{"compound": "α-cristobalite SiO2(101) surface with 4.9 single silanol groups per nm²", "system": "C atom (in C4H13MoN2; bonded to 3 H and N; 2.5 Å above the adsorbate-free surface's top heavy atom; one of 2 alike) of the adsorbed product of the step O-Mo(NMe2)3* → O-MoH(NMe2)2* + MeN=CH2 (earlier: Mo(NMe2)4 binds at O-H and loses NMe2 as HNMe2), coverage 0.61 per nm²", "method": "r2SCAN on r2SCAN+rVV10 geometries", "remark": "not fully relaxed in its magnetic state; the product may have lower forms", "net Bader charge of the carbon atom in the ground state [e]": 0.34, "Bader charge of C with the core hole (hole charge included) [e]": -0.78, "Bader electrons gained by the adsorbate upon core-hole creation (overestimates the charge transfer)": 0.11, "range (max − min) of C 1s shifts over like atoms in the initial-state approximation [eV]": 0.12}